| Crystal | Space group | Theory | Result |
|---|---|---|---|
| ZnTiTeO6 | P-31c, #163 | DFT (r2SCAN) | rms displacement at 298 K (O, c) 0.078 Å; rms displacement at 298 K (O, perpendicular to c) 0.077 Å |
| CuFeAsO6 | C2/c, #15 | r2SCAN+U | rms displacement at 298 K (Cu, a) 0.092 Å; rms displacement at 298 K (Cu, b) 0.065 Å; rms displacement at 298 K (Cu, c) 0.081 Å; rms displacement at 298 K (Fe, a) 0.059 Å; rms displacement at 298 K (Fe, b) 0.055 Å; rms displacement at 298 K (Fe, c) 0.067 Å |
| Na2GeTeO6 | P-31c, #163 | DFT (r2SCAN) | rms displacement at 298 K (Na, c) 0.100 Å; rms displacement at 298 K (Na, perpendicular to c) 0.105 Å; rms displacement at 298 K (Ge, c) 0.074 Å; rms displacement at 298 K (Ge, perpendicular to c) 0.062 Å; rms displacement at 298 K (Te, c) 0.074 Å; rms displacement at 298 K (Te, perpendicular to c) 0.057 Å |
| strontium calcium manganese oxide (Sr3CaMnO6) | R-3c, #167 | r2SCAN+U | rms displacement at 298 K (O, c) 0.074 Å; rms displacement at 298 K (O, perpendicular to c) 0.080 Å |
| W-Mo compound WMo3 | R-3m, #166 | DFT (r2SCAN) | rms displacement at 298 K (W, c) 0.048 Å; rms displacement at 298 K (W, perpendicular to c) 0.049 Å; rms displacement at 298 K (Mo, c) 0.051 Å; rms displacement at 298 K (Mo, perpendicular to c) 0.051 Å |
| silver scandium gallium sulfide (Ag2ScGaS4) | I-4, #82 | DFT (r2SCAN) | rms displacement at 298 K (S, c) 0.140 Å; rms displacement at 298 K (S, perpendicular to c) 0.131 Å |
| CsCaP3O9 | Pnma, #62 | DFT (r2SCAN) | rms displacement at 298 K (Cs, a) 0.149 Å; rms displacement at 298 K (Cs, b) 0.160 Å; rms displacement at 298 K (Cs, c) 0.124 Å; rms displacement at 298 K (Ca, a) 0.095 Å; rms displacement at 298 K (Ca, b) 0.094 Å; rms displacement at 298 K (Ca, c) 0.091 Å |
| Gd3ONSe2 | C2/m, #12 | DFT (r2SCAN) | rms displacement at 298 K (Gd, a) 0.076 Å; rms displacement at 298 K (Gd, b) 0.071 Å; rms displacement at 298 K (Gd, c) 0.076 Å; rms displacement at 298 K (O, a) 0.079 Å; rms displacement at 298 K (O, b) 0.080 Å; rms displacement at 298 K (O, c) 0.084 Å |
| lead magnesium tungsten oxide (Pb2MgWO6) | Pnma, #62 | DFT (r2SCAN) | rms displacement at 298 K (Pb, a) 0.099 Å; rms displacement at 298 K (Pb, b) 0.119 Å; rms displacement at 298 K (Pb, c) 0.096 Å; rms displacement at 298 K (Mg, a) 0.081 Å; rms displacement at 298 K (Mg, b) 0.072 Å; rms displacement at 298 K (Mg, c) 0.084 Å |
| BaCdP2O7 | P-1 | DFT (r2SCAN) | rms displacement at 298 K (Ba, a) 0.108 Å; rms displacement at 298 K (Ba, b) 0.089 Å; rms displacement at 298 K (Ba, c) 0.092 Å; rms displacement at 298 K (Cd, a) 0.084 Å; rms displacement at 298 K (Cd, b) 0.139 Å; rms displacement at 298 K (Cd, c) 0.090 Å |
| magnesium indium aluminum oxide (MgInAlO4) | P4_122, #91 | DFT (r2SCAN) | rms displacement at 298 K (Mg, c) 0.071 Å; rms displacement at 298 K (Mg, perpendicular to c) 0.069 Å; rms displacement at 298 K (In, c) 0.065 Å; rms displacement at 298 K (In, perpendicular to c) 0.062 Å; rms displacement at 298 K (Al, c) 0.062 Å; rms displacement at 298 K (Al, perpendicular to c) 0.062 Å |
| zinc chromium fluoride (ZnCrF6) | R-3, #148 | r2SCAN+U | rms displacement at 298 K (Zn, c) 0.094 Å; rms displacement at 298 K (Zn, perpendicular to c) 0.100 Å; rms displacement at 298 K (Cr, c) 0.079 Å; rms displacement at 298 K (Cr, perpendicular to c) 0.086 Å; rms displacement at 298 K (F, c) 0.118 Å; rms displacement at 298 K (F, perpendicular to c) 0.116 Å |
| CsErP2O7 | P21/c | DFT (r2SCAN) | rms displacement at 298 K (Cs, a) 0.142 Å; rms displacement at 298 K (Cs, b) 0.159 Å; rms displacement at 298 K (Cs, c) 0.139 Å; rms displacement at 298 K (Er, a) 0.080 Å; rms displacement at 298 K (Er, b) 0.072 Å; rms displacement at 298 K (Er, c) 0.081 Å |
| strontium rhodium iridium oxide (Sr2RhIrO8) | P-1, #2 | DFT (r2SCAN) | rms displacement at 298 K (Sr, a) 0.101 Å; rms displacement at 298 K (Sr, b) 0.089 Å; rms displacement at 298 K (Sr, c) 0.084 Å; rms displacement at 298 K (Rh, a) 0.082 Å; rms displacement at 298 K (Rh, b) 0.059 Å; rms displacement at 298 K (Rh, c) 0.076 Å |
| Mg2AsN3 | Cmc2_1, #36 | DFT (r2SCAN) | rms displacement at 298 K (Mg, a) 0.070 Å; rms displacement at 298 K (Mg, b) 0.070 Å; rms displacement at 298 K (Mg, c) 0.082 Å; rms displacement at 298 K (As, a) 0.056 Å; rms displacement at 298 K (As, b) 0.054 Å; rms displacement at 298 K (As, c) 0.055 Å |
| calcium lanthanum tantalum oxide (Ca2LaTaO6) | Pc, #7 | DFT (r2SCAN) | rms displacement at 298 K (Ta, a) 0.061 Å; rms displacement at 298 K (Ta, b) 0.060 Å; rms displacement at 298 K (Ta, c) 0.062 Å; rms displacement at 298 K (O, a) 0.092 Å; rms displacement at 298 K (O, b) 0.091 Å; rms displacement at 298 K (O, c) 0.099 Å |